Simulation summary

bare molybdenum(110), reaction Mo(CO)6 → Mo(CO)5* + CO* at a full inhibitor layer of 2,2,6,6-tetramethyl-3,5-heptanedione (enol) (bound by Hthd → C11H19O2* + ½ H2; 1.3 per nm²), less one molecule per cell,, supercell area 1.54 nm², p_gas = 10 Pa; transition-state theory on rev-vdW-DF2//r²SCAN+rVV10 (remark: not checked against measurements; from a constrained structure, not a true saddle; with estimated vibrations); log10 of the net rate per site in s⁻¹, ignoring competing reactions (150 °C): 4.2; log10 of the net rate per site in s⁻¹, ignoring competing reactions (250 °C): 4.1; log10 of the net rate per site in s⁻¹, ignoring competing reactions (350 °C): 4.0
bare tungsten(110), reaction Hf(NEtMe)4 → C12H31HfN4* + H* (by C-H scission; Hf(NEtMe)4 = tetrakis(ethylmethylamido)hafnium) at a full inhibitor layer of 3-hexyne (bound by hexyne → C6H9* + ½ H2; 3.4 per nm²), less one molecule per cell,, supercell area 1.48 nm², p_gas = 10 Pa; transition-state theory on rev-vdW-DF2//r²SCAN+rVV10 (remark: not checked against measurements; assumes that the H is carried off; with estimated vibrations); log10 of the net rate per site in s⁻¹, ignoring competing reactions (150 °C): -5.3; log10 of the net rate per site in s⁻¹, ignoring competing reactions (250 °C): -5.7; log10 of the net rate per site in s⁻¹, ignoring competing reactions (350 °C): -5.9
amorphous Si3N4 with 4.3 NH2 and 4.3 NH per nm², reaction N-H* + MoO2Cl2 → N-MoO2Cl* + HCl at a full inhibitor layer of HCOOH (bound by HCOOH + NH2* → CHO2* + NH3; 4.3 per nm²), less one molecule per cell,, 1.16 nm² cell, gas at 10 Pa; transition-state theory on rev-vdW-DF2//r²SCAN+rVV10 (remark: not checked against measurements; its edge-sharing tetrahedra may be unusually reactive; one patch of a glass that a learned potential made; the slab has a lower form; with estimated vibrations); log10 of the net rate per site in s⁻¹, ignoring competing reactions (250 °C): -1.7; log10 of the net rate per site in s⁻¹, ignoring competing reactions (400 °C): -1.3; log10 of the net rate per site in s⁻¹, ignoring competing reactions (550 °C): -1.0
a-SiO2 (4.1 OH/nm²), reaction O-H* + Hf(MeCp)2Me(OMe) → O-Hf(MeCp)2(OMe)* + CH4 (Hf(MeCp)2Me(OMe) = methoxo(methyl)bis(methylcyclopentadienyl)hafnium) at a full inhibitor layer of trimethoxy(propyl)silane (bound by Si(nPr)(OMe)3 + H* → SiC5H13O2* + CH4O; 2.8 per nm²), less one molecule per cell,, supercell area 1.45 nm², p_gas = 10 Pa; transition-state theory on ωB97M-V//r²SCAN+rVV10 (remark: not checked against measurements; a spectator ligand has slipped on or left its metal; an unconfirmed saddle; one patch of a glass that a learned potential made; the separated products may be too high; the slab has a lower form; with estimated vibrations); log10 of the net rate per site in s⁻¹, ignoring competing reactions (150 °C): -4.7; log10 of the net rate per site in s⁻¹, ignoring competing reactions (250 °C): -4.4; log10 of the net rate per site in s⁻¹, ignoring competing reactions (350 °C): -4.1
bare ruthenium(0001), reaction HfCp(NMe2)3 → Hf(C5H5)(NMe2)2* + NMe2* (HfCp(NMe2)3 = (cyclopentadienyl)tris(dimethylamido)hafnium) at a full inhibitor layer of 1,3-dimethylimidazol-2-ylidene (bound by IMe → C5H7N2* + ½ H2; 3.8 per nm²), less one molecule per cell,, supercell area 1.57 nm², p_gas = 10 Pa; transition-state theory on optB88-vdW//r²SCAN+rVV10 (remark: not checked against measurements; a product has no bond to the surface, and might desorb; the product can fall back, so it assumes a further step that takes 1 s; with estimated vibrations); log10 of the net rate per site in s⁻¹, ignoring competing reactions (150 °C): -27.9; log10 of the net rate per site in s⁻¹, ignoring competing reactions (250 °C): -26.4; log10 of the net rate per site in s⁻¹, ignoring competing reactions (350 °C): -25.4
amorphous Al2O3 with a surface F density of 7.2 nm⁻², reaction aniline → NHPh* + H* (by N-H scission), supercell area 1.11 nm², p_gas = 10 Pa; transition-state theory on rev-vdW-DF2//r²SCAN+rVV10 (remark: this method missed its lab check on sticking probabilities; includes a rearrangement of the surface; one patch of a glass that a learned potential made; the product can fall back, so it assumes a further step that takes 1 s; the slab has a lower form; with estimated vibrations); log10 of the net rate per site in s⁻¹, ignoring competing reactions (150 °C): -17.6; log10 of the net rate per site in s⁻¹, ignoring competing reactions (250 °C): -14.3; log10 of the net rate per site in s⁻¹, ignoring competing reactions (350 °C): -12.3; log10 of the net rate per site in s⁻¹, ignoring competing reactions (450 °C): -12.2
a-TiO2 (4.1 OH/nm²), reaction O-H* + MoO2(acac)2 → O-MoO(OH)(acac)2* (MoO2(acac)2 = bis(acetylacetonato)dioxomolybdenum), supercell area 1.46 nm², p_gas = 10 Pa; transition-state theory on optB88-vdW//r²SCAN+rVV10 (remark: r2SCAN+rVV10 missed its lab check on sticking probabilities; a higher saddle may lie on the way; a lower path may exist; a lower, reacted state exists; one patch of a glass that a learned potential made; the product can fall back, so it assumes a further step that takes 1 s; with estimated vibrations); log10 of the net rate per site in s⁻¹, ignoring competing reactions (150 °C): -6.7; log10 of the net rate per site in s⁻¹, ignoring competing reactions (250 °C): -5.8; log10 of the net rate per site in s⁻¹, ignoring competing reactions (350 °C): -7.1; log10 of the net rate per site in s⁻¹, ignoring competing reactions (450 °C): -8.5
amorphous HfO2 with 6.7 OH per nm², reaction Hf(NMe2)4 → HfC8H24N4(H)* (in which the surface's O-H bond parts, with what it took from the surface in brackets; Hf(NMe2)4 = tetrakis(dimethylamido)hafnium), 1.19 nm² cell, gas at 10 Pa; transition-state theory on rev-vdW-DF2//r²SCAN+rVV10 (remark: this method missed its lab check on sticking probabilities; from a constrained structure, not a true saddle; includes a rearrangement of the surface; one patch of a glass that a learned potential made; the product can fall back, so it assumes a further step that takes 1 s; with estimated vibrations); log10 of the net rate per site in s⁻¹, ignoring competing reactions (150 °C): 4.1; log10 of the net rate per site in s⁻¹, ignoring competing reactions (250 °C): 1.4; log10 of the net rate per site in s⁻¹, ignoring competing reactions (350 °C): -2.2; log10 of the net rate per site in s⁻¹, ignoring competing reactions (450 °C): -4.7
bare TiN(100) slab, reaction [C4H9S]* + MoOF4 → F* + [C4H9S]MoOF3* at a full inhibitor layer of butanethiol (bound by BuSH → C4H9S* + ½ H2; 5.6 per nm²), less one molecule per cell,, supercell area 1.78 nm², p_gas = 10 Pa; transition-state theory on r²SCAN+rVV10 (remark: not checked against measurements; from a constrained structure, not a true saddle; in the adsorbed product the ligand only bridges to the surface; the adsorbed precursor is ionized, so this holds only at about one per cell; the product can fall back, so it assumes a further step that takes 1 s; the rate leaves out the wait in a deeper state, so may be far too fast; the reference layer relaxed to a lower form; the top may be a constrained point on the way into the layer; with estimated vibrations); log10 of the net rate per site in s⁻¹, ignoring competing reactions (250 °C): 3.3; log10 of the net rate per site in s⁻¹, ignoring competing reactions (400 °C): 1.4; log10 of the net rate per site in s⁻¹, ignoring competing reactions (550 °C): -1.4
H-covered Si0.5Ge0.5(100)-(2×1) in which both atoms of every dimer carry one H each, reaction Si-H* + SiMe3(NMe2) → Si-SiMe3* + HNMe2 (SiMe3(NMe2) = (dimethylamino)trimethylsilane), supercell area 1.22 nm², p_gas = 10 Pa; transition-state theory on rev-vdW-DF2//r²SCAN+rVV10 (remark: this method missed its lab check on sticking probabilities; one random arrangement of the alloy; with estimated vibrations); log10 of the net rate per site in s⁻¹, ignoring competing reactions (150 °C): -12.6; log10 of the net rate per site in s⁻¹, ignoring competing reactions (250 °C): -10.5; log10 of the net rate per site in s⁻¹, ignoring competing reactions (350 °C): -9.1; log10 of the net rate per site in s⁻¹, ignoring competing reactions (450 °C): -8.1
bare copper(111), reaction [C2H5O]* + Hf(MeCp)2Me(OMe) → Me* + [C2H5O]Hf(MeCp)2(OMe) (Hf(MeCp)2Me(OMe) = methoxo(methyl)bis(methylcyclopentadienyl)hafnium) at a full inhibitor layer of ethanol (bound by EtOH → C2H5O* + ½ H2; 4.7 per nm²), less one molecule per cell,, supercell area 1.48 nm², p_gas = 10 Pa; transition-state theory on optB88-vdW//r²SCAN+rVV10 (remark: not checked against measurements; a higher saddle may lie on the way; an unconfirmed saddle; with estimated vibrations); log10 of the net rate per site in s⁻¹, ignoring competing reactions (150 °C): -3.3; log10 of the net rate per site in s⁻¹, ignoring competing reactions (250 °C): -3.3; log10 of the net rate per site in s⁻¹, ignoring competing reactions (350 °C): -3.3
hydroxylated monoclinic ZrO2(-111), with 4.5 bridging OH per nm², reaction [C4H9S]* + MoO2Cl2 → Cl* + [C4H9S]MoO2Cl at a full inhibitor layer of butanethiol (bound by BuSH + OH* → C4H9S* + H2O; 3.0 per nm²), less one molecule per cell,, 1.33 nm² cell, gas at 10 Pa; transition-state theory on r²SCAN+rVV10 (remark: not checked against measurements; no saddle was found; the adsorbed product is only the whole precursor, with a bridging ligand; the products lie above the transition state; with estimated vibrations); log10 of the net rate per site in s⁻¹, ignoring competing reactions (250 °C): -2.8; log10 of the net rate per site in s⁻¹, ignoring competing reactions (400 °C): 2.4; log10 of the net rate per site in s⁻¹, ignoring competing reactions (550 °C): 4.1
wurtzite-type CoO(0001) surface with a bridging OH coverage of 5.7 nm⁻² (model of the native oxide of Co), reaction O-H* + MoO2Cl2 → O-MoO2Cl* + HCl, supercell area 1.40 nm², p_gas = 10 Pa; transition-state theory on HSE06-D3(BJ)//r²SCAN+rVV10 (remark: r2SCAN+rVV10 missed its lab check on sticking probabilities; a lower path may exist; a structure isn't fully relaxed; includes a rearrangement of the surface; other bonds change too; the adsorbed product is no minimum); log10 of the net rate per site in s⁻¹, ignoring competing reactions (150 °C): -5.8; log10 of the net rate per site in s⁻¹, ignoring competing reactions (250 °C): -2.4; log10 of the net rate per site in s⁻¹, ignoring competing reactions (350 °C): -0.1; log10 of the net rate per site in s⁻¹, ignoring competing reactions (450 °C): 1.6
unpassivated, adsorbate-free p(2x2) Ge(100) with asymmetric surface dimers, reaction SiCl4 → SiCl3* + Cl*, supercell area 1.28 nm², p_gas = 10 Pa; transition-state theory on rev-vdW-DF2//r²SCAN+rVV10 (remark: this method missed its lab check on sticking probabilities; a lower path may exist; the product can fall back, so it assumes a further step that takes 1 s; with estimated vibrations); log10 of the net rate per site in s⁻¹, ignoring competing reactions (150 °C): -0.7; log10 of the net rate per site in s⁻¹, ignoring competing reactions (250 °C): -0.3; log10 of the net rate per site in s⁻¹, ignoring competing reactions (350 °C): -0.8; log10 of the net rate per site in s⁻¹, ignoring competing reactions (450 °C): -2.1